Calculated properties

| Formula | Space group | Method | E_f [eV per atom] | lab value |
|---|---|---|---|---|
| Y3CaH6 | P-3m1 | DFT (PBE) | -0.61 | - |
| SnCo4Zr3 | I4/mmm | r2SCAN meta-GGA | -0.33 | - |
| CuSrO2I | Cmcm | HSE06 hybrid DFT | -1.46 | - |
| SnSc4S3 | P-6m2 | DFT (PBE) | -1.59 | - |
| Sr4NaN2I3 | R-3m | r2SCAN meta-GGA | -1.32 | - |
| molybdenum disilicide | F222 | DFT (PBE) | -0.47 | MoSi2 (I4/mmm): formation enthalpy = -131.9 kJ/mol (298 K) |
| Li3CuCl4 | I-42m | r2SCAN meta-GGA | -1.69 | - |
| Bi2PbSe4 | R-3m | r²SCAN+rVV10 | -0.50 | - |